DFT results

- La₂Rh₃Cd (space group R3̄m, No. 166), constrained to the La₂Rh₃Zn lattice: r²SCAN average distance from each atom to its closest neighbor 2.696 Å, ⟨d⟩ from the Cd site to its 6 NNs 2.591 Å
- BaCoGa6 (space group P4/mmm), at 5 GPa: r²SCAN volume 18.0 A^3/atom